First-principles data

crystal & space group & case & method & remark & enthalpy relative to the P4/mmm structure [meV/atom] \\
\hline
Pb2HfNbO6 & R3m & at 9 GPa & r2SCAN & doubtful: it includes the strain energy of another functional's geometry & 7.99 \\
Pb2ZrTiO6 & I4mm & at 5 GPa & revTPSS & doubtful: it includes the strain energy of another functional's geometry & -22.30 \\